Within PBEsol, the (100) surface of Ni2MnGa (I4/mmm) (5.6 Å film) is found to have a surface energy of 2.10 J/m2.
The (010) surface of Na2Au2TeSe (Amm2) (9.3 Å film) was studied in PBEsol, where its electron affinity equals 3.24 eV.
Within PBE, IrCuAl4 (No. 97) is found to have a lowest optical phonon at the zone centre (negative if imaginary) of 125.2 cm⁻¹.
The (001) surface of MnP-type PtGe (Pnma) (12.3 Å film) was studied in PBE (remark: doubtful), where its density of states within about 0.2 eV of the Fermi level equals 0.366 states/eV per atom.
The (110) surface of B2 IrAl (Pm-3m) (4.2 Å film) was studied in PBE (remark: doubtful: it includes the strain energy of another functional's geometry), where its surface energy equals 2.17 J/m2.
Within PBE, the neutral V_Zr defect (14-fold site) in Zr6PtGa2 (No. 189) (27 atoms per supercell, pure elements as reference) is found to have a formation energy of 2.54 eV.
Mo3Co3SnGeSi2 (Pm) was studied in PET-OMat-S (machine-learned potential), where its volume equals 14.8 Å³/atom.
Zn3InSe3S (No. 123) was studied in r²SCAN (remark: doubtful: the cell and its end members may not have kept one structure), where its energy of mixing from In4Se3S and Zn4Se3S in the Pm-3m structure equals -7.049 meV/atom.